{"formula": "rhombohedral ordered AlP0.5As0.25Sb0.25", "sg": "R3m", "case": "+3% biaxial strain in (0001), no Poisson relaxation", "xc": "HSE06", "calculated band gap [eV]": 1.23}